Computed values

PBEsol (partly with r2SCAN force constants) + T-matrix and Boltzmann transport gives Si on N's site in wurtzite GaN (space group P63mc) (charge -1, no free-carrier scattering, 1e20 defects/cm³) (remark: the same calculation in r2SCAN missed its lab check on dopants that give free carriers; the change in the bonds probably reaches beyond the atoms calculated) an average defect scattering rate of 1 THz phonons from mass contrast alone of 0.0019 ns⁻¹, an average defect scattering rate of 1.5 THz phonons from mass contrast alone of 0.0098 ns⁻¹, an average defect scattering rate of 2 THz phonons from mass contrast alone of 0.031 ns⁻¹, an average defect scattering rate of 3 THz phonons from mass contrast alone of 0.17 ns⁻¹, an average defect scattering rate of 4 THz phonons from mass contrast alone of 0.78 ns⁻¹ and an average defect scattering rate of 6 THz phonons from mass contrast alone of 0.77 ns⁻¹.
PBEsol (partly with r2SCAN force constants) + T-matrix and Boltzmann transport gives H at the O position in bromellite (beryllium monoxide) (charge state -1, off-site H (interstitial–vacancy-like), free-carrier scattering neglected, defect concentration 1×10²⁰ cm⁻³) (remark: the same calculation in r2SCAN missed its lab check on dopants that give free carriers) an average defect scattering rate of 3 THz phonons from mass contrast alone of 0.13 ns⁻¹, an average defect scattering rate of 4 THz phonons from mass contrast alone of 0.39 ns⁻¹, an average defect scattering rate of 6 THz phonons from mass contrast alone of 1.7 ns⁻¹, an average defect scattering rate of 8 THz phonons from mass contrast alone of 4.7 ns⁻¹, an average defect scattering rate of 12 THz phonons from mass contrast alone of 30 ns⁻¹ and an average defect scattering rate of 16 THz phonons from mass contrast alone of 51 ns⁻¹.
PBEsol (partly with r2SCAN force constants) + T-matrix and Boltzmann transport predicts that Be at the Si position in 3C-carborundum (q = -2, n_def = 1 × 10²⁰ cm⁻³, no scattering by free carriers) (remark: the same calculation in r2SCAN missed its lab check on dopants that give free carriers; the change in the bonds probably reaches beyond the atoms calculated) has an average defect scattering rate of 2 THz phonons from mass contrast alone of 0.034 ns⁻¹, an average defect scattering rate of 3 THz phonons from mass contrast alone of 0.17 ns⁻¹, an average defect scattering rate of 4 THz phonons from mass contrast alone of 0.56 ns⁻¹, an average defect scattering rate of 6 THz phonons from mass contrast alone of 3.0 ns⁻¹, an average defect scattering rate of 8 THz phonons from mass contrast alone of 12 ns⁻¹ and an average defect scattering rate of 12 THz phonons from mass contrast alone of 78 ns⁻¹.
HSE06 (partly with r2SCAN force constants) + T-matrix and Boltzmann transport predicts that W on In's site in ZnInGaO4 (space group R3m) (ordered model, charge +3, no free-carrier scattering, 1e20 defects/cm³) (remark: the same calculation in r2SCAN missed its lab check on dopants that give free carriers; the change in the bonds probably reaches beyond the atoms calculated; the real, disordered material conducts heat much less well) has an average defect scattering rate of 0.5 THz phonons from mass contrast alone of 0.0054 ns⁻¹, an average defect scattering rate of 1 THz phonons from mass contrast alone of 0.093 ns⁻¹, an average defect scattering rate of 1.5 THz phonons from mass contrast alone of 0.64 ns⁻¹, an average defect scattering rate of 2 THz phonons from mass contrast alone of 4.4 ns⁻¹, an average defect scattering rate of 3 THz phonons from mass contrast alone of 15 ns⁻¹ and an average defect scattering rate of 4 THz phonons from mass contrast alone of 28 ns⁻¹.
PBEsol (partly with r2SCAN force constants) + T-matrix and Boltzmann transport predicts that P at the Sb position in gallium(III) antimonide (neutral point defects, number density 1·10²⁰ cm⁻³) (remark: the same calculation in r2SCAN missed its lab check; the host's gap nearly or wholly closes in this functional) has an average defect scattering rate of 0.5 THz phonons from mass contrast alone of 0.036 ns⁻¹, an average defect scattering rate of 1 THz phonons from mass contrast alone of 0.69 ns⁻¹, an average defect scattering rate of 1.5 THz phonons from mass contrast alone of 7.3 ns⁻¹, an average defect scattering rate of 2 THz phonons from mass contrast alone of 25 ns⁻¹ and an average defect scattering rate of 3 THz phonons from mass contrast alone of 11 ns⁻¹.
HSE06 (partly with r2SCAN force constants) + T-matrix and Boltzmann transport predicts that Li at the Ga position in beta-gallium sesquioxide (space group C2/m, monoclinic) (tetrahedral Ga position, defect charge -2, defect conc. 1E20/cm³, carrier–phonon scattering omitted) (remark: the same calculation in r2SCAN missed its lab check on dopants that give free carriers; the change in the bonds probably reaches beyond the atoms calculated) has an average defect scattering rate of 1.5 THz phonons from mass contrast alone of 0.29 ns⁻¹, an average defect scattering rate of 2 THz phonons from mass contrast alone of 1.0 ns⁻¹, an average defect scattering rate of 3 THz phonons from mass contrast alone of 3.9 ns⁻¹, an average defect scattering rate of 4 THz phonons from mass contrast alone of 15 ns⁻¹ and an average defect scattering rate of 6 THz phonons from mass contrast alone of 50 ns⁻¹.
r2SCAN + T-matrix and Boltzmann transport gives a substitutional Ta atom in germanium (charge state -1, 2 unpaired electrons, free-carrier scattering neglected, defect concentration 1 × 10²⁰ cm⁻³) (remark: this method missed its lab check on dopants that give free carriers; leaves out scattering by the defect's spin or reorientation) an average defect scattering rate of 0.5 THz phonons from mass contrast alone of 0.026 ns⁻¹, an average defect scattering rate of 1 THz phonons from mass contrast alone of 0.59 ns⁻¹, an average defect scattering rate of 1.5 THz phonons from mass contrast alone of 7.6 ns⁻¹, an average defect scattering rate of 2 THz phonons from mass contrast alone of 55 ns⁻¹, an average defect scattering rate of 3 THz phonons from mass contrast alone of 21 ns⁻¹ and an average defect scattering rate of 4 THz phonons from mass contrast alone of 8.4 ns⁻¹.
HSE06 (partly with r2SCAN force constants) + T-matrix and Boltzmann transport predicts that S at the O position in zinc monoxide (neutral point defects, number density 1·10²⁰ cm⁻³) (remark: the same calculation in r2SCAN missed its lab check; the longest shear waves are probably too slow) has an average defect scattering rate of 0.5 THz phonons from mass contrast alone of 0.00064 ns⁻¹ and an average defect scattering rate of 1 THz phonons from mass contrast alone of 0.0093 ns⁻¹.